When the (201) surface of Nb6RhAu (Pm-3) is calculated with PBEsol, the electron work function is 4.17 eV. When the (21-30) surface of Zr5Sb3P (P63/mcm) is calculated with r²SCAN, the electron work function is 4.01 eV. When the (111) surface of CoAl<sub>2</sub> (Fm-3m) (ISPIN = 1) is calculated with r²SCAN, the electron work function is 4.30 eV. We ran r²SCAN on the (20-1) surface of Y<sub>3</sub>CuGe<sub>3</sub> (C2/m) and found that its electron work function is 2.75 eV. When the (11-20) surface of NiAuBi2 (P-3m1) (no spin) is calculated with r2SCAN+rVV10, the electron work function is 4.41 eV. When the (001) surface of HfTa<sub>2</sub>B<sub>4</sub> (Immm) is calculated with r²SCAN, the electron work function is 4.07 eV. When the (001) surface of Nd<sub>3</sub>ZnO (Cmcm) is calculated with r2SCAN+rVV10, the electron work function is 2.71 eV. When the (01-18) surface of Sc2HfN2 (R-3m) is calculated with r²SCAN, the electron work function is 2.61 eV.